Task: estimate the PBEsol on rescaled r²SCAN geometries result for a free-standing 1.34 nm diameter [100] nanowire of Os2Al3 (space group I4/mmm) (32 atoms per repeat, as Al19Os13) (remark: functionals differ widely on its moments; its moments gain little, and may vanish with more k-points).
Answer: density of states at the Fermi level 0.597 states/(eV atom)